compound; system; functional; remark; initial-state O 1s binding energy relative to the average for oxygen in the defect-free film [eV]; initial-state chemical shift of the O 1s XPS binding energy from the same atom's defect-free value [eV]
underdense amorphous InGaZnO4 of density 4.75 g/cm³; "O atom (bonded to 1 In, 1 Ga and 1 Zn; 3.01 Å from the defect) at an O vacancy holding one H (charge +1; as H on metal; the missing O was bonded to 2 In and 1 Ga; nearest metals Ga at 1.9 Å, In at 2.1 Å, In at 2.5 Å, Ga at 3.3 Å and In at 3.7 Å)"; r2SCAN; "not checked against measurements; a learned potential made the glass; without the cell's charged background, about 0.2 eV higher per unit of positive charge; with the core hole its sign may differ"; 0.69; 0.33